First-principles data

According to PBEsol on HSE06 geometries, an O vacancy (charge +2; 2.2 Å into the amorphous InGaZn4O7 from the interface; nearest its centre are Zn at 2.4 Å, Zn at 2.4 Å and Zn at 2.5 Å) in a stack of amorphous Al2O3/amorphous InGaZn4O7 heterostructure (remark: atoms' shifts narrowly missed their lab check; one small model of the interface) has a defect-induced Zn 2p core-level binding energy shift (initial-state approximation, single atom at 2.4 Å from the defect centre, lower-valued of 2 groups there) of 1.24 eV, a defect-induced Zn 2p XPS binding energy shift in the initial-state approximation for the one atom of the higher-valued of 2 types located 2.4 Å from the center of the defect of 1.35 eV, a defect-induced Zn 2p core-level binding-energy shift without final-state effects, for an individual atom 2.5 Å from the defect centre of 1.44 eV, a defect-induced Zn 2p core-level binding-energy shift without final-state effects, for an individual atom 2.6 Å from the defect centre of 1.34 eV, a defect-induced O 1s core-level binding-energy shift without final-state effects, for an individual atom 2.6 Å from the defect centre of 1.04 eV and a defect-induced O 1s core-level binding-energy shift without final-state effects, for an individual atom 2.7 Å from the defect centre of 0.98 eV.